Simulation summary

At the transition-state theory on rev-vdW-DF2//r2SCAN+rVV10 (no better than guessing on published processes) level, the initial uptake of HfCl4 after the inhibitor pyridine (100 Pa; a layer with a one-molecule gap in each cell wherever it stays) on adsorbate-free Cu(111) paired with AlN(0001) bearing one NH2 or NH3 on each surface Al atom in a 3:1 ratio (at 10 Pa precursor) (remark: this method missed its lab check on sticking probabilities; first steps on ideal surfaces, not a film's selectivity; the limits are for a further step that takes 1 s or no time; this approach missed its lab check on selectivity; uptake on Cu(111) is rough) shows a lower bound on log10 of the ratio of uptake rates, Cu(111) to AlN, at 150 °C of -8.0, a lower bound on log10 of the ratio of uptake rates, Cu(111) to AlN, at 250 °C of -8.6, a lower bound on log10 of the ratio of uptake rates, Cu(111) to AlN, at 350 °C of -8.9, an upper bound for the uptake rate on Cu(111) relative to that on AlN, as log10, at 150 °C of 0.8, an upper bound for the uptake rate on Cu(111) relative to that on AlN, as log10, at 250 °C of 1.6 and an upper bound for the uptake rate on Cu(111) relative to that on AlN, as log10, at 350 °C of 2.1.